Simulation summary

K4Ac3BiO8 [R-3m]
functional: HSE06
computed band gap with spin-orbit coupling: 3.78 eV

SrLa5Zn6 [Cmmm]
functional: r²SCAN
volume: 26.8 Å³/atom

EuCmV$_2$O$_8$ [I$\bar{4}$m2, no. 119]
functional: r²SCAN
largest spin moment within a sphere: 6.40 μB

AgF$_5$Si [C2/c, no. 15]
functional: r²SCAN
energy above hull: 40 meV/atom
cohesive energy: 4.46 eV/atom
density: 4.23 g/cm³